Relaxed structures from a DFT study of Cl on C's site at the threading edge (a-type) dislocation in SiC (P63mc)

They can include metastable forms and reference structures, such as a clean host or a free molecule. Learned potentials proposed many of the starting structures, and made any amorphous part.

The defect in the dipole's cell (C239ClSi240, charge +1), relaxed in r2SCAN:
480
Lattice="13.9724 -16.1839 0.0157 16.7774 16.1839 -0.0009 0 0 10.0766" pbc="T T T"
Si 10.439 -11.226 0.012
Si 9.006 -8.562 0.011
Si 7.481 -5.979 0.007
Si 10.5 -5.934 0.008
Si 19.75 -5.726 0.015
Si 22.879 -5.721 0.013
Si 3.007 -3.279 0.007
Si 8.892 -3.33 0.011
Si 11.835 -3.197 0.009
Si 24.599 -3.08 0.02
Si 21.311 -2.882 0.027
Si 9.922 -0.518 0.005
Si 26.56 -0.418 0.029
Si 29.618 -0.444 0.016
Si 4.058 2.112 0.013
Si 7.642 2.106 0.022
Si 25.515 2.343 0.021
Si 28.519 2.262 0.013
Si 24.217 5.083 0.022
Si 21.205 5.177 0.008
Si 22.729 7.676 0.007
Si 16.818 13.038 0.002
Si 13.761 13.072 0.002
Si 4.796 -0.778 0.079
Si 7.097 -0.8 0.111
Si 23.534 -0.414 0.097
Si 22.649 2.575 0.082
Si 19.78 2.736 0.127
Si 18.782 -0.433 0.168
C 5.95 -3.483 1.85
C 14.862 -13.965 1.901
C 10.438 -11.25 1.895
C 13.505 -11.274 1.9
C 16.637 -11.307 1.909
C 8.997 -8.6 1.889
C 12.038 -8.606 1.895
C 15.116 -8.588 1.901
C 18.235 -8.55 1.907
C 21.329 -8.52 1.91
C 7.479 -6.018 1.878
C 10.495 -5.963 1.89
C 13.52 -5.907 1.896
C 16.605 -5.847 1.896
C 19.755 -5.691 1.913
C 22.889 -5.718 1.908
C 8.891 -3.361 1.886
C 3.02 -3.277 1.888
C 11.831 -3.223 1.897
C 14.854 -3.169 1.898
C 17.971 -3.058 1.894
C 24.636 -3.082 1.911
C 21.366 -2.824 1.912
C 4.665 -0.691 1.927
C 7.267 -0.75 1.941
C 1.841 -0.497 1.876
C 10 -0.537 1.883
C 12.915 -0.451 1.883
C 15.871 -0.398 1.872
C 26.585 -0.415 1.904
C 29.615 -0.446 1.899
C 23.571 -0.326 1.928
C 18.761 -0.156 1.928
C 4.12 2.095 1.898
C 7.506 2.065 1.905
C 10.761 2.223 1.89
C 13.852 2.302 1.876
C 25.523 2.31 1.892
C 28.537 2.251 1.896
C 16.812 2.401 1.852
C 22.568 2.431 1.936
C 19.761 2.495 1.929
C 5.822 4.826 1.893
C 8.972 4.899 1.9
C 12.093 4.982 1.888
C 15.148 5.036 1.877
C 24.194 5.015 1.893
C 18.157 5.083 1.867
C 21.188 5.105 1.875
C 22.723 7.633 1.881
C 10.463 7.687 1.892
C 13.561 7.697 1.885
C 16.612 7.704 1.88
C 19.653 7.671 1.88
C 21.198 10.202 1.876
C 18.179 10.315 1.883
C 12.061 10.384 1.888
C 15.142 10.368 1.885
C 16.824 13.023 1.888
C 13.777 13.056 1.89
Si 13.234 -14.861 2.53
Si 11.934 -12.16 2.53
Si 15.03 -12.181 2.526
Si 10.504 -9.491 2.529
Si 13.568 -9.493 2.528
Si 16.675 -9.486 2.527
Si 19.79 -9.495 2.526
Si 8.996 -6.863 2.527
Si 5.945 -6.83 2.524
Si 12.022 -6.839 2.527
Si 15.086 -6.789 2.526
Si 18.212 -6.694 2.528
Si 21.321 -6.65 2.531
Si 4.445 -4.262 2.517
Si 7.446 -4.3 2.518
Si 10.404 -4.212 2.524
Si 13.387 -4.125 2.525
Si 16.478 -4.047 2.523
Si 26.15 -4.017 2.537
Si 22.954 -3.874 2.548
Si 19.709 -3.788 2.542
Si 5.96 -1.784 2.513
Si 8.701 -1.613 2.523
Si 3.188 -1.515 2.535
Si 11.528 -1.437 2.519
Si 14.48 -1.382 2.511
Si 28.043 -1.353 2.534
Si 17.509 -1.286 2.507
Si 5.738 0.957 2.468
Si 9.272 1.188 2.504
Si 2.388 1.251 2.506
Si 12.408 1.324 2.508
Si 15.426 1.385 2.5
Si 23.977 1.443 2.539
Si 26.957 1.356 2.534
Si 18.323 1.526 2.482
Si 4.218 3.916 2.501
Si 7.419 3.904 2.501
Si 10.582 4.028 2.508
Si 13.665 4.093 2.509
Si 25.664 4.076 2.53
Si 16.679 4.157 2.503
Si 22.657 4.186 2.54
Si 19.687 4.265 2.522
Si 8.923 6.738 2.515
Si 12.027 6.786 2.515
Si 15.094 6.808 2.515
Si 18.128 6.827 2.518
Si 21.185 6.828 2.525
Si 24.234 6.754 2.531
Si 19.666 9.4 2.522
Si 10.472 9.512 2.518
Si 13.588 9.48 2.518
Si 16.641 9.461 2.519
Si 15.266 12.138 2.52
Si 18.27 12.066 2.522
Si 17.079 14.798 2.518
Si 24.981 -1.319 2.552
Si 21.825 -0.97 2.646
Si 21.131 1.397 2.673
C 5.946 -1.872 4.329
C 13.273 -14.867 4.429
C 11.949 -12.17 4.424
C 15.044 -12.186 4.426
C 10.508 -9.504 4.42
C 13.574 -9.501 4.424
C 16.68 -9.489 4.429
C 19.791 -9.51 4.435
C 8.998 -6.876 4.409
C 12.021 -6.852 4.418
C 5.944 -6.837 4.404
C 15.083 -6.795 4.425
C 18.213 -6.702 4.434
C 21.323 -6.668 4.437
C 4.44 -4.289 4.389
C 7.448 -4.331 4.393
C 10.402 -4.239 4.406
C 13.37 -4.138 4.419
C 16.467 -4.053 4.427
C 26.174 -4.021 4.437
C 19.719 -3.794 4.445
C 8.732 -1.692 4.402
C 3.231 -1.537 4.408
C 11.496 -1.465 4.413
C 14.449 -1.404 4.408
C 28.084 -1.363 4.426
C 17.448 -1.33 4.375
C 25.015 -1.314 4.431
C 21.929 -1.21 4.45
C 5.673 1.047 4.416
C 9.248 1.183 4.421
C 2.42 1.255 4.418
C 12.364 1.312 4.414
C 26.985 1.345 4.426
C 15.385 1.372 4.406
C 23.971 1.421 4.424
C 18.291 1.574 4.372
C 4.22 3.924 4.412
C 7.41 3.876 4.415
C 10.57 4.014 4.413
C 13.651 4.075 4.409
C 25.669 4.057 4.422
C 16.669 4.151 4.402
C 22.663 4.207 4.41
C 19.65 4.341 4.37
C 8.918 6.72 4.418
C 12.026 6.77 4.415
C 15.091 6.798 4.409
C 18.113 6.84 4.403
C 21.183 6.834 4.404
C 24.237 6.751 4.414
C 19.663 9.393 4.399
C 10.485 9.486 4.423
C 13.597 9.472 4.414
C 16.645 9.46 4.406
C 15.29 12.131 4.411
C 18.288 12.058 4.401
C 17.126 14.782 4.412
C 22.984 -3.943 4.455
C 21.058 1.62 4.6
Si 18.671 -0.151 4.93
Si 14.891 -13.971 5.049
Si 10.45 -11.262 5.05
Si 13.519 -11.282 5.046
Si 16.643 -11.312 5.041
Si 9.003 -8.605 5.048
Si 12.042 -8.615 5.047
Si 15.118 -8.595 5.045
Si 18.237 -8.563 5.045
Si 21.328 -8.536 5.047
Si 7.478 -6.032 5.045
Si 10.491 -5.98 5.045
Si 13.511 -5.918 5.045
Si 16.599 -5.854 5.044
Si 19.758 -5.71 5.042
Si 5.947 -3.526 5.048
Si 8.883 -3.416 5.049
Si 3.046 -3.29 5.036
Si 11.804 -3.24 5.042
Si 14.827 -3.18 5.038
Si 17.964 -3.068 5.041
Si 4.782 -0.709 5.004
Si 12.865 -0.468 5.043
Si 15.829 -0.399 5.038
Si 23.522 -0.363 5.023
Si 26.628 -0.429 5.047
Si 7.494 2.022 5.037
Si 4.117 2.109 5.023
Si 10.735 2.214 5.035
Si 28.566 2.24 5.05
Si 13.818 2.286 5.034
Si 16.776 2.394 5.039
Si 19.654 2.659 4.985
Si 5.82 4.813 5.031
Si 8.962 4.874 5.026
Si 12.082 4.967 5.031
Si 15.132 5.027 5.032
Si 24.208 5.017 5.048
Si 18.126 5.117 5.038
Si 21.184 5.122 5.043
Si 22.724 7.635 5.045
Si 10.466 7.666 5.033
Si 13.56 7.689 5.035
Si 16.604 7.712 5.036
Si 19.649 7.677 5.039
Si 21.197 10.193 5.041
Si 18.187 10.314 5.037
Si 12.071 10.377 5.037
Si 15.153 10.366 5.037
Si 16.857 13.016 5.037
Si 13.811 13.051 5.035
Si 22.909 -5.757 5.05
Si 24.658 -3.085 5.05
Si 21.448 -2.888 5.054
Si 7.247 -1.009 5.094
Si 9.938 -0.557 5.063
Si 1.92 -0.507 5.059
Si 29.674 -0.456 5.056
Si 25.529 2.287 5.052
Si 22.608 2.478 5.055
Si 20.462 0.864 6.448
C 19.038 -0.29 6.746
C 19.773 2.565 6.845
C 14.88 -13.965 6.943
C 13.513 -11.268 6.936
C 16.635 -11.302 6.937
C 10.451 -11.244 6.935
C 9.011 -8.575 6.927
C 12.043 -8.594 6.933
C 15.118 -8.582 6.938
C 18.236 -8.564 6.944
C 21.332 -8.534 6.946
C 7.483 -6.001 6.919
C 10.492 -5.943 6.927
C 13.517 -5.894 6.934
C 16.61 -5.839 6.941
C 19.753 -5.72 6.945
C 5.949 -3.502 6.909
C 3.04 -3.287 6.905
C 8.863 -3.348 6.915
C 11.805 -3.214 6.926
C 14.85 -3.158 6.929
C 17.996 -3.047 6.937
C 5.128 -0.786 6.877
C 6.764 -0.808 6.89
C 2.045 -0.512 6.94
C 9.794 -0.544 6.94
C 12.862 -0.46 6.927
C 29.702 -0.454 6.944
C 15.93 -0.402 6.915
C 23.644 -0.352 6.902
C 26.65 -0.424 6.936
C 4.115 2.116 6.926
C 7.58 2.096 6.935
C 10.787 2.235 6.93
C 28.563 2.249 6.939
C 13.872 2.298 6.923
C 25.544 2.308 6.941
C 16.873 2.364 6.923
C 22.676 2.575 6.913
C 5.831 4.806 6.932
C 8.99 4.909 6.922
C 12.106 4.989 6.923
C 15.165 5.029 6.919
C 18.171 5.091 6.92
C 24.224 5.062 6.928
C 21.192 5.158 6.917
C 10.468 7.688 6.929
C 13.568 7.702 6.925
C 16.618 7.714 6.919
C 19.65 7.697 6.914
C 22.727 7.664 6.92
C 21.196 10.215 6.914
C 18.184 10.327 6.916
C 12.06 10.394 6.931
C 15.151 10.377 6.924
C 16.854 13.026 6.92
C 13.793 13.061 6.926
C 22.883 -5.728 6.955
C 24.618 -3.069 6.951
C 21.329 -2.86 6.97
Si 4.575 -2.496 7.547
Si 19.526 -2.041 7.51
Si 25.222 0.535 7.545
Si 17.352 0.607 7.515
Si 22.466 0.858 7.501
Si 18.285 3.345 7.544
Si 21.201 3.452 7.541
Si 16.533 -13.106 7.57
Si 13.375 -13.045 7.569
Si 12.002 -10.364 7.568
Si 15.09 -10.385 7.566
Si 18.232 -10.421 7.567
Si 8.981 -10.304 7.57
Si 7.493 -7.713 7.566
Si 10.526 -7.697 7.567
Si 13.569 -7.686 7.565
Si 16.662 -7.663 7.565
Si 19.776 -7.595 7.566
Si 22.875 -7.577 7.572
Si 5.955 -5.185 7.565
Si 8.959 -5.093 7.569
Si 11.963 -4.999 7.563
Si 15.017 -4.96 7.561
Si 18.131 -4.874 7.556
Si 24.496 -4.869 7.568
Si 21.316 -4.755 7.573
Si 7.334 -2.543 7.57
Si 10.235 -2.325 7.564
Si 13.243 -2.251 7.559
Si 16.319 -2.193 7.551
Si 26.274 -2.195 7.567
Si 23.105 -2.082 7.568
Si 3.76 0.342 7.568
Si 8.075 0.342 7.585
Si 0.577 0.447 7.561
Si 11.218 0.46 7.566
Si 14.286 0.522 7.555
Si 28.241 0.48 7.568
Si 5.84 2.934 7.569
Si 9.117 3.1 7.556
Si 12.269 3.199 7.555
Si 27.1 3.178 7.568
Si 15.315 3.257 7.555
Si 24.169 3.344 7.583
Si 7.386 5.786 7.553
Si 10.515 5.869 7.553
Si 13.611 5.918 7.553
Si 16.645 5.962 7.553
Si 19.665 5.983 7.558
Si 22.727 5.954 7.564
Si 21.191 8.505 7.561
Si 12.022 8.596 7.555
Si 15.1 8.607 7.556
Si 18.144 8.585 7.556
Si 19.728 11.153 7.557
Si 13.64 11.281 7.555
Si 16.708 11.257 7.556
Si 18.427 13.899 7.556
Si 15.392 13.957 7.555
C 22.653 0.917 9.344
C 7.492 -7.703 9.446
C 5.957 -5.157 9.436
C 4.517 -2.483 9.429
C 7.39 -2.502 9.437
C 3.567 0.371 9.435
C 8.268 0.381 9.442
C 11.318 0.482 9.446
C 14.344 0.539 9.441
C 17.376 0.593 9.415
C 25.096 0.583 9.44
C 15.35 3.271 9.435
C 18.286 3.375 9.434
C 21.219 3.458 9.435
C 13.624 5.928 9.447
C 16.65 5.972 9.438
C 19.672 5.984 9.439
C 22.728 5.961 9.441
C 21.195 8.512 9.442
C 15.097 8.615 9.448
C 18.143 8.586 9.444
C 19.714 11.157 9.446
C 16.691 11.266 9.45
C 18.375 13.911 9.447
C 14.445 -15.722 9.46
C 16.503 -13.096 9.473
C 13.337 -13.035 9.464
C 11.989 -10.354 9.46
C 15.078 -10.378 9.467
C 18.231 -10.42 9.474
C 8.973 -10.295 9.453
C 10.527 -7.688 9.455
C 13.569 -7.676 9.462
C 16.662 -7.661 9.466
C 19.775 -7.583 9.474
C 22.874 -7.567 9.476
C 8.974 -5.077 9.451
C 11.977 -4.982 9.459
C 15.031 -4.949 9.46
C 18.133 -4.882 9.46
C 24.484 -4.865 9.47
C 21.306 -4.746 9.483
C 10.284 -2.3 9.454
C 13.289 -2.232 9.457
C 16.349 -2.181 9.457
C 26.221 -2.181 9.471
C 23.05 -2.098 9.479
C 19.501 -2.046 9.465
C 28.149 0.495 9.461
Cl 20.378 0.746 9.495
C 5.845 2.894 9.467
C 9.149 3.118 9.463
C 12.306 3.216 9.451
C 27.066 3.196 9.456
C 24.143 3.365 9.464
C 7.388 5.79 9.46
C 10.526 5.882 9.457
C 12.021 8.604 9.453
C 13.621 11.292 9.451
C 15.342 13.967 9.451
Si 14.833 -13.958 10.089
Si 13.496 -11.26 10.087
Si 16.62 -11.297 10.088
Si 12.039 -8.584 10.085
Si 15.113 -8.578 10.084
Si 18.234 -8.56 10.085
Si 21.331 -8.526 10.088
Si 13.524 -5.885 10.082
Si 16.61 -5.843 10.079
Si 5.947 -3.439 10.065
Si 14.868 -3.151 10.083
Si 17.989 -3.088 10.073
Si 1.912 -0.499 10.071
Si 12.918 -0.443 10.077
Si 15.922 -0.392 10.067
Si 10.832 2.25 10.076
Si 13.907 2.315 10.068
Si 16.892 2.372 10.064
Si 5.831 4.807 10.071
Si 9.003 4.924 10.077
Si 12.119 5.003 10.072
Si 15.174 5.044 10.07
Si 18.169 5.129 10.074
Si 10.472 7.699 10.073
Si 13.569 7.712 10.073
Si 16.617 7.725 10.075
Si 19.657 7.709 10.081
Si 21.2 10.236 10.08
Si 18.175 10.332 10.078
Si 12.053 10.399 10.074
Si 15.139 10.387 10.075

The defect in the dipole's cell (C239ClSi240, charge +1), relaxed in r2SCAN:
480
Lattice="13.9724 -16.1839 0.0157 16.7774 16.1839 -0.0009 0 0 10.0766" pbc="T T T"
Si 19.754 -5.731 0.014
Si 3.009 -3.268 0.006
Si 8.904 -3.328 0.008
Si 11.852 -3.197 0.009
Si 14.896 -3.14 0.008
Si 18.027 -3.057 0.011
Si 24.584 -3.064 0.015
Si 21.316 -2.907 0.015
Si 9.945 -0.521 0.007
Si 12.96 -0.444 0.008
Si 16.021 -0.381 0.021
Si 23.381 -0.357 0.04
Si 26.515 -0.41 0.022
Si 4.054 2.114 0.01
Si 7.645 2.102 0.022
Si 9.004 4.919 0.001
Si 24.199 5.045 0.02
Si 18.166 5.114 0.014
Si 16.812 13.047 0
Si 13.75 13.077 -0.001
Si 4.807 -0.772 0.076
Si 7.112 -0.801 0.11
Si 19.15 -0.332 0.11
Si 19.501 2.269 0.111
Si 22.825 2.279 0.139
Si 21.179 5.486 0.137
C 5.957 -3.477 1.849
C 14.853 -13.964 1.899
C 10.433 -11.252 1.889
C 13.5 -11.274 1.897
C 16.632 -11.307 1.907
C 8.996 -8.602 1.884
C 12.039 -8.606 1.892
C 15.118 -8.586 1.9
C 18.236 -8.554 1.906
C 21.331 -8.528 1.909
C 7.483 -6.016 1.876
C 10.502 -5.967 1.887
C 13.528 -5.905 1.895
C 16.615 -5.842 1.899
C 19.761 -5.703 1.912
C 22.892 -5.729 1.907
C 8.905 -3.368 1.884
C 3.023 -3.269 1.887
C 11.847 -3.226 1.896
C 14.876 -3.166 1.899
C 18 -3.053 1.905
C 24.628 -3.084 1.907
C 21.374 -2.852 1.9
C 7.293 -0.762 1.935
C 4.676 -0.683 1.925
C 1.842 -0.494 1.874
C 10.024 -0.544 1.885
C 12.95 -0.455 1.891
C 15.935 -0.396 1.898
C 26.569 -0.416 1.904
C 29.606 -0.445 1.897
C 23.543 -0.335 1.897
C 18.863 -0.152 1.911
C 4.111 2.099 1.897
C 7.501 2.059 1.905
C 10.766 2.216 1.893
C 13.864 2.3 1.882
C 25.515 2.306 1.881
C 28.528 2.251 1.891
C 16.828 2.401 1.862
C 22.582 2.432 1.908
C 19.749 2.495 1.876
C 5.82 4.822 1.893
C 8.973 4.892 1.9
C 12.096 4.978 1.89
C 15.15 5.038 1.881
C 24.192 5.012 1.882
C 18.158 5.087 1.875
C 21.18 5.114 1.903
C 22.723 7.638 1.877
C 10.465 7.682 1.892
C 13.561 7.698 1.886
C 16.612 7.709 1.881
C 19.649 7.683 1.877
C 21.2 10.209 1.875
C 18.177 10.325 1.882
C 12.058 10.384 1.887
C 15.14 10.372 1.884
C 16.821 13.028 1.886
C 13.772 13.058 1.888
Si 13.226 -14.861 2.526
Si 11.932 -12.162 2.525
Si 15.026 -12.181 2.523
Si 10.507 -9.493 2.525
Si 13.571 -9.492 2.526
Si 16.676 -9.486 2.526
Si 19.79 -9.498 2.526
Si 9.003 -6.862 2.524
Si 5.949 -6.818 2.523
Si 12.032 -6.838 2.525
Si 15.096 -6.783 2.526
Si 18.218 -6.696 2.528
Si 21.324 -6.658 2.53
Si 7.455 -4.295 2.515
Si 4.45 -4.25 2.515
Si 10.42 -4.213 2.522
Si 13.408 -4.119 2.525
Si 16.502 -4.034 2.527
Si 26.142 -4.014 2.534
Si 22.95 -3.881 2.544
Si 19.722 -3.801 2.541
Si 5.975 -1.774 2.51
Si 8.724 -1.621 2.521
Si 3.194 -1.504 2.533
Si 11.558 -1.439 2.521
Si 14.531 -1.379 2.52
Si 28.027 -1.352 2.532
Si 17.61 -1.269 2.527
Si 24.952 -1.319 2.538
Si 5.717 0.978 2.47
Si 9.277 1.178 2.505
Si 2.38 1.256 2.505
Si 12.423 1.318 2.513
Si 26.951 1.348 2.529
Si 15.447 1.381 2.514
Si 23.981 1.409 2.538
Si 18.345 1.493 2.514
Si 4.214 3.919 2.501
Si 7.418 3.9 2.5
Si 10.584 4.021 2.51
Si 13.668 4.088 2.513
Si 25.666 4.067 2.524
Si 16.678 4.152 2.512
Si 19.664 4.224 2.512
Si 22.672 4.175 2.524
Si 8.924 6.732 2.515
Si 12.027 6.782 2.516
Si 15.091 6.808 2.517
Si 18.122 6.829 2.521
Si 24.239 6.753 2.525
Si 21.179 6.863 2.545
Si 19.662 9.418 2.522
Si 10.471 9.507 2.517
Si 13.584 9.482 2.517
Si 16.637 9.467 2.519
Si 15.261 12.144 2.518
Si 18.269 12.079 2.521
Si 17.074 14.804 2.516
Si 21.811 -0.991 2.614
Si 21.116 1.396 2.582
C 5.957 -1.864 4.327
C 13.266 -14.867 4.426
C 11.945 -12.171 4.42
C 15.04 -12.186 4.423
C 10.508 -9.505 4.415
C 13.575 -9.5 4.421
C 16.679 -9.49 4.428
C 19.792 -9.515 4.434
C 9.002 -6.877 4.406
C 12.028 -6.852 4.416
C 5.945 -6.834 4.402
C 15.091 -6.791 4.425
C 18.217 -6.707 4.434
C 21.326 -6.678 4.437
C 4.444 -4.282 4.387
C 7.455 -4.328 4.391
C 10.415 -4.241 4.405
C 13.387 -4.135 4.42
C 16.487 -4.04 4.431
C 26.167 -4.019 4.434
C 19.73 -3.815 4.444
C 8.75 -1.698 4.4
C 3.235 -1.529 4.407
C 11.523 -1.467 4.416
C 14.498 -1.399 4.417
C 28.066 -1.361 4.427
C 17.575 -1.285 4.415
C 24.978 -1.313 4.429
C 21.895 -1.233 4.414
C 5.659 1.053 4.416
C 9.252 1.176 4.423
C 2.413 1.258 4.416
C 12.373 1.307 4.418
C 26.981 1.344 4.422
C 15.395 1.37 4.415
C 23.99 1.402 4.408
C 18.286 1.553 4.392
C 21.091 1.64 4.382
C 4.215 3.926 4.411
C 7.409 3.871 4.415
C 10.573 4.008 4.414
C 13.655 4.073 4.413
C 25.665 4.054 4.417
C 16.668 4.151 4.408
C 22.669 4.197 4.394
C 19.648 4.277 4.384
C 8.92 6.714 4.418
C 24.235 6.749 4.41
C 12.028 6.766 4.415
C 15.092 6.8 4.41
C 18.117 6.835 4.403
C 21.177 6.85 4.401
C 19.662 9.401 4.399
C 10.486 9.481 4.421
C 13.596 9.474 4.414
C 16.646 9.463 4.406
C 15.286 12.135 4.41
C 18.288 12.066 4.4
C 17.12 14.787 4.411
C 22.982 -3.952 4.451
Si 14.883 -13.97 5.047
Si 10.448 -11.264 5.043
Si 13.516 -11.281 5.043
Si 16.639 -11.311 5.04
Si 9.006 -8.606 5.042
Si 12.046 -8.615 5.043
Si 15.122 -8.591 5.043
Si 18.238 -8.564 5.045
Si 21.33 -8.541 5.046
Si 7.484 -6.028 5.041
Si 10.5 -5.98 5.043
Si 13.522 -5.914 5.044
Si 16.611 -5.846 5.045
Si 22.91 -5.763 5.048
Si 19.762 -5.718 5.042
Si 5.955 -3.518 5.045
Si 8.896 -3.419 5.047
Si 3.048 -3.28 5.034
Si 11.822 -3.242 5.042
Si 14.85 -3.175 5.043
Si 24.644 -3.087 5.046
Si 17.992 -3.05 5.044
Si 21.432 -2.906 5.044
Si 4.791 -0.699 5.001
Si 12.899 -0.472 5.047
Si 15.908 -0.403 5.041
Si 23.468 -0.368 5.022
Si 26.599 -0.432 5.046
Si 18.923 -0.127 4.973
Si 7.496 2.021 5.039
Si 4.11 2.114 5.022
Si 10.742 2.209 5.038
Si 28.559 2.237 5.046
Si 13.828 2.279 5.039
Si 25.526 2.278 5.045
Si 16.787 2.385 5.045
Si 22.581 2.408 4.958
Si 19.697 2.52 4.965
Si 5.819 4.811 5.03
Si 8.964 4.87 5.027
Si 12.084 4.963 5.032
Si 15.133 5.027 5.034
Si 24.203 5.01 5.036
Si 18.132 5.099 5.028
Si 21.172 5.122 4.964
Si 22.729 7.64 5.041
Si 10.467 7.662 5.032
Si 13.557 7.691 5.035
Si 16.602 7.713 5.035
Si 19.637 7.688 5.037
Si 21.198 10.203 5.039
Si 18.182 10.325 5.034
Si 12.067 10.378 5.036
Si 15.148 10.37 5.036
Si 16.851 13.022 5.035
Si 13.801 13.053 5.034
Si 7.266 -1.011 5.093
Si 9.959 -0.561 5.063
Si 1.917 -0.502 5.056
Si 29.66 -0.455 5.054
C 14.869 -13.966 6.941
C 13.505 -11.27 6.933
C 16.629 -11.304 6.936
C 10.439 -11.249 6.929
C 9.005 -8.584 6.923
C 12.04 -8.597 6.93
C 15.117 -8.584 6.937
C 18.235 -8.57 6.944
C 21.333 -8.542 6.946
C 7.484 -6 6.915
C 10.494 -5.949 6.925
C 13.521 -5.897 6.934
C 16.614 -5.845 6.942
C 19.754 -5.734 6.945
C 5.954 -3.498 6.906
C 8.87 -3.35 6.913
C 3.041 -3.28 6.903
C 11.814 -3.219 6.927
C 14.86 -3.162 6.935
C 18.002 -3.068 6.944
C 24.605 -3.068 6.947
C 5.132 -0.783 6.875
C 6.771 -0.807 6.887
C 2.039 -0.509 6.938
C 9.803 -0.548 6.94
C 12.867 -0.464 6.933
C 29.684 -0.451 6.941
C 15.908 -0.409 6.93
C 26.607 -0.421 6.939
C 18.94 -0.314 6.866
C 23.561 -0.345 6.916
C 4.109 2.117 6.925
C 7.582 2.093 6.936
C 10.788 2.23 6.933
C 28.547 2.246 6.934
C 13.866 2.293 6.929
C 25.522 2.297 6.933
C 16.854 2.364 6.929
C 22.656 2.511 6.862
C 19.705 2.551 6.871
C 5.83 4.802 6.932
C 8.991 4.904 6.923
C 12.105 4.986 6.925
C 15.16 5.034 6.922
C 24.204 5.045 6.925
C 18.156 5.114 6.918
C 21.18 5.189 6.869
C 10.468 7.684 6.929
C 13.565 7.704 6.925
C 16.612 7.724 6.919
C 19.647 7.709 6.914
C 22.723 7.667 6.918
C 21.197 10.222 6.912
C 18.183 10.337 6.914
C 12.056 10.396 6.93
C 15.147 10.384 6.923
C 16.849 13.032 6.919
C 13.783 13.065 6.924
C 22.883 -5.736 6.952
C 21.319 -2.874 6.958
Si 21.19 3.448 7.121
Si 4.58 -2.489 7.545
Si 19.516 -2.07 7.544
Si 17.307 0.588 7.546
Si 22.327 0.813 7.526
Si 20.115 0.86 7.525
Si 24.14 3.313 7.549
Si 18.23 3.383 7.548
Si 19.643 5.998 7.54
Si 22.725 5.958 7.544
Si 16.526 -13.106 7.569
Si 13.364 -13.048 7.566
Si 11.996 -10.367 7.564
Si 15.086 -10.386 7.564
Si 18.23 -10.424 7.566
Si 8.972 -10.316 7.564
Si 7.497 -7.709 7.558
Si 10.527 -7.702 7.563
Si 13.571 -7.687 7.564
Si 16.663 -7.665 7.565
Si 19.777 -7.601 7.566
Si 22.875 -7.583 7.571
Si 5.959 -5.178 7.562
Si 8.966 -5.092 7.566
Si 11.97 -5.002 7.563
Si 15.026 -4.961 7.563
Si 18.136 -4.882 7.562
Si 24.489 -4.868 7.567
Si 21.314 -4.768 7.569
Si 7.343 -2.542 7.567
Si 10.247 -2.328 7.563
Si 13.257 -2.255 7.561
Si 16.332 -2.197 7.561
Si 26.256 -2.197 7.567
Si 23.074 -2.098 7.564
Si 3.759 0.344 7.566
Si 8.087 0.341 7.585
Si 0.565 0.447 7.559
Si 11.231 0.454 7.568
Si 14.293 0.513 7.565
Si 25.163 0.526 7.56
Si 28.215 0.477 7.569
Si 5.839 2.932 7.569
Si 9.12 3.097 7.557
Si 12.268 3.195 7.558
Si 27.084 3.171 7.56
Si 15.302 3.257 7.555
Si 7.386 5.782 7.553
Si 10.515 5.866 7.553
Si 13.605 5.92 7.554
Si 16.629 5.975 7.556
Si 21.188 8.517 7.556
Si 12.016 8.598 7.554
Si 15.091 8.615 7.555
Si 18.132 8.599 7.551
Si 19.726 11.164 7.555
Si 13.632 11.286 7.554
Si 16.7 11.266 7.554
Si 18.424 13.904 7.554
Si 15.382 13.96 7.553
C 8.947 -10.317 9.447
C 7.501 -7.695 9.439
C 5.962 -5.153 9.434
C 8.981 -5.077 9.448
C 4.522 -2.479 9.427
C 7.4 -2.504 9.433
C 3.568 0.371 9.434
C 8.284 0.379 9.441
C 11.342 0.479 9.45
C 17.465 0.637 9.444
C 22.035 0.828 9.436
C 20.415 0.851 9.433
C 27.052 3.191 9.447
C 15.336 3.286 9.437
C 24.091 3.314 9.438
C 18.285 3.388 9.426
Cl 21.183 3.515 9.403
C 13.622 5.933 9.449
C 16.656 5.975 9.442
C 19.652 6.018 9.434
C 22.722 5.973 9.436
C 21.193 8.521 9.441
C 15.093 8.619 9.448
C 18.127 8.607 9.439
C 19.713 11.164 9.445
C 16.685 11.275 9.448
C 18.374 13.914 9.445
C 15.335 13.97 9.449
C 14.438 -15.723 9.459
C 16.495 -13.097 9.472
C 13.326 -13.036 9.461
C 11.978 -10.358 9.456
C 15.073 -10.379 9.465
C 18.228 -10.425 9.473
C 10.523 -7.697 9.452
C 13.569 -7.676 9.46
C 16.665 -7.659 9.467
C 19.775 -7.592 9.474
C 22.876 -7.576 9.475
C 11.983 -4.987 9.458
C 15.042 -4.944 9.462
C 18.145 -4.872 9.467
C 24.479 -4.86 9.468
C 21.313 -4.767 9.478
C 10.297 -2.303 9.453
C 13.307 -2.235 9.459
C 16.384 -2.17 9.465
C 26.211 -2.182 9.469
C 19.57 -2.071 9.479
C 23.032 -2.101 9.469
C 14.392 0.538 9.455
C 28.13 0.492 9.462
C 25.035 0.56 9.462
C 5.842 2.89 9.466
C 9.152 3.113 9.465
C 12.308 3.214 9.454
C 7.387 5.783 9.46
C 10.528 5.877 9.458
C 12.017 8.607 9.453
C 13.617 11.295 9.45
Si 14.824 -13.959 10.086
Si 13.49 -11.262 10.084
Si 16.616 -11.298 10.087
Si 10.43 -11.234 10.084
Si 9.006 -8.574 10.084
Si 12.041 -8.586 10.083
Si 15.116 -8.576 10.083
Si 18.235 -8.563 10.085
Si 21.331 -8.532 10.088
Si 7.49 -5.968 10.082
Si 10.506 -5.937 10.082
Si 13.535 -5.881 10.082
Si 16.623 -5.833 10.082
Si 22.88 -5.729 10.088
Si 5.955 -3.431 10.064
Si 1.909 -0.494 10.068
Si 29.603 -0.441 10.089
Si 10.839 2.245 10.079
Si 13.91 2.309 10.075
Si 25.517 2.313 10.08
Si 28.509 2.255 10.084
Si 16.863 2.388 10.066
Si 5.83 4.803 10.071
Si 12.12 5 10.075
Si 15.169 5.052 10.075
Si 10.47 7.695 10.073
Si 13.563 7.716 10.074
Si 16.607 7.729 10.077
Si 22.747 7.716 10.079
Si 19.629 7.76 10.079
Si 21.201 10.253 10.08
Si 12.045 10.405 10.072
Si 15.132 10.393 10.075
Si 18.167 10.352 10.078
